compound; system; theory; remark; lower bound on log10(r_uptake on Ru(0001) / r_uptake on HfO2) at 150 °C; lower bound on log10(r_uptake on Ru(0001) / r_uptake on HfO2) at 250 °C; lower bound on log10(r_uptake on Ru(0001) / r_uptake on HfO2) at 350 °C; upper limit of log10 of the uptake rate on Ru(0001) over that on HfO2 at 150 °C; upper limit of log10 of the uptake rate on Ru(0001) over that on HfO2 at 250 °C; upper limit of log10 of the uptake rate on Ru(0001) over that on HfO2 at 350 °C
bare ruthenium(0001) versus amorphous HfO2, OH coverage 6.7 nm⁻²; "initial uptake of tricarbonyl(trimethylenemethane)ruthenium after the inhibitor 3-hexyne (100 Pa; a full layer wherever it stays), precursor at 10 Pa"; transition-state theory on optB88-vdW//r²SCAN+rVV10 (no better than guessing on published processes); "r2SCAN+rVV10 missed its lab check on sticking probabilities; first steps on ideal surfaces, not a film's selectivity; one patch of a glass that a learned potential made; the limits are for a further step that takes 1 s or no time; this approach missed its lab check on selectivity; uptake on Ru(0001) is rough"; -12.4; -10.0; -8.3; -10.5; -8.0; -6.8